Simulation summary

When a Zn atom (bonded to 4 O; 3.82 Å from the defect) at an O vacancy holding two H (charge +2; as one H on metal and a hydroxyl; the missing O was bonded to 2 In and 2 Zn; nearest metals Zn at 1.9 Å, In at 2.2 Å, In at 2.5 Å, Zn at 2.6 Å and Ga at 3.3 Å) in amorphous In-Ga-Zn oxide (In:Ga:Zn = 1:1:2) is calculated with DFT (r2SCAN) (remark: not checked against measurements; a learned potential made the glass; without the cell's charged background, about 0.2 eV higher per unit of positive charge; with the core hole its sign may differ), the initial-state Zn 1s binding energy relative to the average for zinc in the defect-free film is 0.04 eV and the initial-state Zn 1s core-level binding energy shift relative to the same atom in the defect-free structure is -0.10 eV. We ran DFT (r2SCAN) on a Zn atom (bonded to 4 O; 3.59 Å from the defect) at an O vacancy (charge +2; the missing O was bonded to 4 In; nearest metals In at 2.3 Å, In at 2.5 Å, In at 2.6 Å, Zn at 3.2 Å and In at 3.4 Å) in amorphous indium gallium zinc oxide with an atomic ratio of In:Ga:Zn = 4:2:3 (remark: not checked against measurements; a learned potential made the glass; without the cell's charged background, about 0.2 eV higher per unit of positive charge; with the core hole its sign may differ) and found that its initial-state Zn 1s binding energy relative to the average for zinc in the defect-free film is -0.05 eV and its initial-state Zn 1s core-level binding energy shift relative to the same atom in the defect-free structure is -0.02 eV. When a Zn atom (bonded to 4 O; 3.62 Å from the defect) at interstitial H (charge +1; as a hydroxyl; nearest metals Ga at 2.4 Å, Ga at 2.5 Å, Zn at 2.8 Å, In at 3.4 Å and Zn at 3.5 Å) in amorphous In-Ga-Zn oxide (In:Ga:Zn = 1:3:6) is calculated with DFT (r2SCAN) (remark: not checked against measurements; a learned potential made the glass; without the cell's charged background, about 0.2 eV higher per unit of positive charge; with the core hole its sign may differ), the initial-state Zn 1s binding energy relative to the average for zinc in the defect-free film is -0.16 eV and the initial-state Zn 1s core-level binding energy shift relative to the same atom in the defect-free structure is 0.06 eV. We ran DFT (r2SCAN) on a Zn atom (bonded to 4 O; 3.10 Å from the defect) at an O vacancy holding one H (charge -1; as H on metal; the missing O was bonded to 3 In; nearest metals In at 1.9 Å, In at 2.0 Å, In at 2.7 Å, Zn at 3.0 Å and Zn at 3.1 Å) in amorphous ternary oxide containing indium and zinc in a mole ratio of 2 to 1 (remark: not checked against measurements; a learned potential made the glass; it may ionize in a larger cell; metals trap two of the electrons, and in HSE06 such forms are almost never as stable as charge +1; without the cell's charged background, about 0.2 eV higher per unit of positive charge; with the core hole its sign may differ) and found that its initial-state Zn 1s binding energy relative to the average for zinc in the defect-free film is 0.20 eV and its initial-state Zn 1s core-level binding energy shift relative to the same atom in the defect-free structure is 0.09 eV. When a Zn atom (bonded to 4 O; 3.68 Å from the defect) at an O vacancy (charge 0; the missing O was bonded to 2 Ga and 1 Zn; nearest metals Zn at 1.6 Å, Ga at 1.7 Å, Ga at 2.3 Å, Ga at 2.8 Å and Zn at 3.7 Å) in amorphous indium gallium zinc oxide with an atomic ratio of In:Ga:Zn = 1:2:1 is calculated with DFT (r2SCAN) (remark: not checked against measurements; a learned potential made the glass; with the core hole its sign may differ), the initial-state Zn 1s binding energy relative to the average for zinc in the defect-free film is -0.31 eV and the initial-state Zn 1s core-level binding energy shift relative to the same atom in the defect-free structure is -0.13 eV. We ran DFT (r2SCAN) on a Zn atom (bonded to 4 O; to 5 O without the defect; 2.61 Å from the defect) at an O vacancy (charge +2; the missing O was bonded to 2 Ga and 2 Zn; nearest metals Ga at 1.8 Å, Ga at 2.0 Å, Zn at 2.1 Å, Zn at 2.6 Å and Zn at 3.4 Å) in amorphous ternary oxide containing gallium and zinc in a mole ratio of 1 to 1 (remark: not checked against measurements; a learned potential made the glass; without the cell's charged background, about 0.2 eV higher per unit of positive charge; with the core hole its sign may differ) and found that its initial-state Zn 1s binding energy relative to the average for zinc in the defect-free film is 0.35 eV and its initial-state Zn 1s core-level binding energy shift relative to the same atom in the defect-free structure is 0.32 eV. When a Zn atom (bonded to 4 O; 2.99 Å from the defect) at an O vacancy holding one H (charge +1; as H on metal; the missing O was bonded to 3 In and 1 Ga; nearest metals Ga at 1.9 Å, In at 2.2 Å, In at 2.3 Å, In at 2.7 Å and Zn at 3.0 Å) in amorphous In-Ga-Zn oxide (In:Ga:Zn = 3:1:2) is calculated with DFT (r2SCAN) (remark: not checked against measurements; a learned potential made the glass; without the cell's charged background, about 0.2 eV higher per unit of positive charge; with the core hole its sign may differ), the initial-state Zn 1s binding energy relative to the average for zinc in the defect-free film is 0.28 eV and the initial-state Zn 1s core-level binding energy shift relative to the same atom in the defect-free structure is 0.14 eV. When a Zn atom (bonded to 4 O; 3.17 Å from the defect) at an O vacancy with two H 3.4 and 5.8 Å away (charge +2; as one H on metal and a hydroxyl; the missing O was bonded to 2 Ga and 1 Zn; the metals nearest to the vacant site are Ga at 1.7 Å, Ga at 2.0 Å, Zn at 2.2 Å, Ga at 3.3 Å and Zn at 3.4 Å) in amorphous ternary oxide containing gallium and zinc in a mole ratio of 2 to 1 is calculated with DFT (r2SCAN) (remark: not checked against measurements; a learned potential made the glass; includes a lasting rearrangement of the glass; without the cell's charged background, about 0.2 eV higher per unit of positive charge; with the core hole its sign may differ), the initial-state Zn 1s binding energy relative to the average for zinc in the defect-free film is -0.04 eV and the initial-state Zn 1s core-level binding energy shift relative to the same atom in the defect-free structure is 0.28 eV. When a Zn atom (neighbours O at 1.88, 1.91 and 2.03 Å; nearest metal Ga at 3.14 Å; 2.59 Å from the defect) at an O vacancy (charge +2; the missing O was bonded to 2 Ga and 1 Zn; nearest metals Ga at 2.1 Å, Ga at 2.5 Å, Zn at 2.6 Å, Ga at 2.9 Å and Ga at 3.3 Å) in amorphous ternary oxide containing gallium and zinc in a mole ratio of 5 to 1 is calculated with DFT (r2SCAN) (remark: not checked against measurements; a learned potential made the glass; includes a lasting rearrangement of the glass; without the cell's charged background, about 0.2 eV higher per unit of positive charge; with the core hole its sign may differ), the initial-state Zn 1s binding energy relative to the average for zinc in the defect-free film is 0.81 eV and the initial-state Zn 1s core-level binding energy shift relative to the same atom in the defect-free structure is 0.54 eV. We ran DFT (r2SCAN) on a Zn atom (bonded to 4 O; 3.91 Å from the defect) at interstitial H (charge +1; as a hydroxyl; nearest metals Zn at 2.3 Å, Zn at 2.3 Å, Zn at 2.6 Å, Zn at 2.6 Å and Zn at 2.7 Å) in amorphous ternary oxide containing indium and zinc in a mole ratio of 1 to 5 (remark: not checked against measurements; a learned potential made the glass; without the cell's charged background, about 0.2 eV higher per unit of positive charge; with the core hole its sign may differ) and found that its initial-state Zn 1s binding energy relative to the average for zinc in the defect-free film is -0.36 eV and its initial-state Zn 1s core-level binding energy shift relative to the same atom in the defect-free structure is -0.04 eV. When a Zn atom (bonded to 4 O; 3.61 Å from the defect) at an O vacancy (charge 0; the missing O was bonded to 1 Ga and 3 Zn; nearest metals Ga at 1.4 Å, Zn at 2.0 Å, Zn at 2.4 Å, Zn at 2.5 Å and Ga at 3.4 Å) in amorphous Ga-Zn oxide (Ga:Zn = 1:2) is calculated with DFT (r2SCAN) (remark: not checked against measurements; a learned potential made the glass; includes a lasting rearrangement of the glass; with the core hole its sign may differ), the initial-state Zn 1s binding energy relative to the average for zinc in the defect-free film is 0.12 eV and the initial-state Zn 1s core-level binding energy shift relative to the same atom in the defect-free structure is -0.18 eV. When a Zn atom (neighbours O at 1.90, 1.92, 2.04 and 2.20 Å; nearest metal Zn at 2.90 Å; 3.39 Å from the defect) at an O vacancy (charge +2; the missing O was bonded to 1 In, 2 Ga and 1 Zn; nearest metals Ga at 2.1 Å, Ga at 2.3 Å, In at 2.7 Å, Ga at 3.0 Å and Zn at 3.0 Å) in amorphous indium gallium zinc oxide with an atomic ratio of In:Ga:Zn = 2:1:1 is calculated with DFT (r2SCAN) (remark: not checked against measurements; a learned potential made the glass; includes a lasting rearrangement of the glass; without the cell's charged background, about 0.2 eV higher per unit of positive charge; with the core hole its sign may differ), the initial-state Zn 1s binding energy relative to the average for zinc in the defect-free film is 0.47 eV and the initial-state Zn 1s core-level binding energy shift relative to the same atom in the defect-free structure is 0.40 eV. When a Zn atom (bonded to 4 O and 1 H; to 4 O without the defect; 1.75 Å from the defect) at interstitial H (charge -1; as H on metal; nearest metals Zn at 1.5 Å, Zn at 1.8 Å, Zn at 1.9 Å, Zn at 2.9 Å and Zn at 3.4 Å) in amorphous indium gallium zinc oxide with an atomic ratio of In:Ga:Zn = 2:1:3 is calculated with DFT (r2SCAN) (remark: not checked against measurements; a learned potential made the glass; usually not the lowest form at this charge; includes a lasting rearrangement of the glass; without the cell's charged background, about 0.2 eV higher per unit of positive charge; with the core hole its sign may differ), the initial-state Zn 1s binding energy relative to the average for zinc in the defect-free film is 0.17 eV and the initial-state Zn 1s core-level binding energy shift relative to the same atom in the defect-free structure is -0.02 eV. When a Zn atom (bonded to 4 O; 3.63 Å from the defect) at interstitial H (charge +1; as a hydroxyl; nearest metals Zn at 2.4 Å, Zn at 2.5 Å, In at 2.6 Å, In at 2.9 Å and Zn at 2.9 Å) in amorphous ternary oxide containing indium and zinc in a mole ratio of 1 to 3 is calculated with DFT (r2SCAN) (remark: not checked against measurements; a learned potential made the glass; includes a lasting rearrangement of the glass; without the cell's charged background, about 0.2 eV higher per unit of positive charge; with the core hole its sign may differ), the initial-state Zn 1s binding energy relative to the average for zinc in the defect-free film is -0.12 eV and the initial-state Zn 1s core-level binding energy shift relative to the same atom in the defect-free structure is 0.20 eV. When a Zn atom (bonded to 3 O; 3.92 Å from the defect) at an O vacancy (charge 0; the missing O was bonded to 1 Ga and 3 Zn; nearest metals Zn at 1.6 Å, Ga at 1.6 Å, Zn at 2.4 Å, Zn at 2.4 Å and Ga at 3.2 Å) in amorphous ternary oxide containing gallium and zinc in a mole ratio of 1 to 5 is calculated with DFT (r2SCAN) (remark: not checked against measurements; a learned potential made the glass; with the core hole its sign may differ), the initial-state Zn 1s binding energy relative to the average for zinc in the defect-free film is 0.60 eV and the initial-state Zn 1s core-level binding energy shift relative to the same atom in the defect-free structure is -0.04 eV. When a Zn atom (bonded to 4 O; 3.78 Å from the defect) at an O vacancy holding two H (charge 0; as two H on metals; the missing O was bonded to 1 In, 1 Ga and 2 Zn; nearest metals Ga at 1.8 Å, Zn at 2.1 Å, In at 2.4 Å, Zn at 2.6 Å and Ga at 3.3 Å) in amorphous indium gallium zinc oxide with an atomic ratio of In:Ga:Zn = 1:1:4 is calculated with DFT (r2SCAN) (remark: not checked against measurements; a learned potential made the glass; with the core hole its sign may differ), the initial-state Zn 1s binding energy relative to the average for zinc in the defect-free film is 0.20 eV and the initial-state Zn 1s core-level binding energy shift relative to the same atom in the defect-free structure is -0.01 eV. When a Zn atom (neighbours O at 1.90, 1.92 and 2.01 Å; H at 1.66 Å; nearest metal Zn at 2.98 Å; 1.66 Å from the defect) at an O vacancy holding two H (charge +2; as one H on metal and a hydroxyl; the missing O was bonded to 3 In and 1 Zn; nearest metals Zn at 1.8 Å, In at 2.2 Å, In at 2.3 Å, In at 2.8 Å and In at 3.0 Å) in amorphous ternary oxide containing indium and zinc in a mole ratio of 1 to 1 is calculated with DFT (r2SCAN) (remark: not checked against measurements; a learned potential made the glass; without the cell's charged background, about 0.2 eV higher per unit of positive charge; with the core hole its sign may differ), the initial-state Zn 1s binding energy relative to the average for zinc in the defect-free film is 1.25 eV and the initial-state Zn 1s core-level binding energy shift relative to the same atom in the defect-free structure is 1.05 eV. We ran DFT (r2SCAN) on a Zn atom (bonded to 4 O; 3.61 Å from the defect) at interstitial H (charge -1; as H on metal; nearest metals Ga at 1.6 Å, Ga at 1.9 Å, Zn at 3.1 Å, In at 3.1 Å and Ga at 3.4 Å) in amorphous indium gallium zinc oxide with an atomic ratio of In:Ga:Zn = 2:1:2 (remark: not checked against measurements; a learned potential made the glass; usually not the lowest form at this charge; includes a lasting rearrangement of the glass; without the cell's charged background, about 0.2 eV higher per unit of positive charge; with the core hole its sign may differ) and found that its initial-state Zn 1s binding energy relative to the average for zinc in the defect-free film is 0.78 eV and its initial-state Zn 1s core-level binding energy shift relative to the same atom in the defect-free structure is 0.58 eV. When a Zn atom (neighbours O at 1.91, 1.96, 1.98 and 2.18 Å; nearest metal Ga at 2.78 Å; 3.26 Å from the defect) at an O vacancy (charge +2; the missing O was bonded to 1 In, 1 Ga and 2 Zn; nearest metals Zn at 1.5 Å, Ga at 2.3 Å, In at 2.4 Å, Ga at 3.2 Å and Zn at 3.3 Å) in low-density a-InGaZnO4 (ρ = 5.53 g/cm³) is calculated with DFT (r2SCAN) (remark: not checked against measurements; a learned potential made the glass; without the cell's charged background, about 0.2 eV higher per unit of positive charge; with the core hole its sign may differ), the initial-state Zn 1s binding energy relative to the average for zinc in the defect-free film is -0.27 eV and the initial-state Zn 1s core-level binding energy shift relative to the same atom in the defect-free structure is 0.43 eV. When a Zn atom (bonded to 4 O; 3.97 Å from the defect) at interstitial H (charge -1; as H on metal; nearest metals In at 1.8 Å, In at 2.3 Å, Ga at 2.4 Å, Ga at 2.7 Å and Ga at 3.1 Å) in amorphous indium gallium zinc oxide with an atomic ratio of In:Ga:Zn = 1:3:2 is calculated with DFT (r2SCAN) (remark: not checked against measurements; a learned potential made the glass; usually not the lowest form at this charge; includes a lasting rearrangement of the glass; without the cell's charged background, about 0.2 eV higher per unit of positive charge; with the core hole its sign may differ), the initial-state Zn 1s binding energy relative to the average for zinc in the defect-free film is -0.01 eV and the initial-state Zn 1s core-level binding energy shift relative to the same atom in the defect-free structure is 0.24 eV. When a Zn atom (bonded to 4 O; 3.06 Å from the defect) at an O vacancy (charge 0; the missing O was bonded to 1 In, 2 Ga and 1 Zn; nearest metals In at 1.6 Å, Ga at 1.6 Å, Ga at 2.7 Å, Zn at 3.1 Å and Ga at 3.2 Å) in amorphous In-Ga-Zn oxide (In:Ga:Zn = 3:2:1) is calculated with DFT (r2SCAN) (remark: not checked against measurements; a learned potential made the glass; the structure isn't a minimum in HSE06; with the core hole its sign may differ), the initial-state Zn 1s binding energy relative to the average for zinc in the defect-free film is 0.13 eV and the initial-state Zn 1s core-level binding energy shift relative to the same atom in the defect-free structure is 0.18 eV. We ran DFT (r2SCAN) on a Zn atom (bonded to 4 O; 2.61 Å from the defect) at interstitial H (charge +1; as a hydroxyl; nearest metals Zn at 2.3 Å, Zn at 2.4 Å, Zn at 2.6 Å, Zn at 2.6 Å and Zn at 2.6 Å) in amorphous ternary oxide containing indium and zinc in a mole ratio of 1 to 2 (remark: not checked against measurements; a learned potential made the glass; without the cell's charged background, about 0.2 eV higher per unit of positive charge; with the core hole its sign may differ) and found that its initial-state Zn 1s binding energy relative to the average for zinc in the defect-free film is 0.43 eV and its initial-state Zn 1s core-level binding energy shift relative to the same atom in the defect-free structure is 0.34 eV.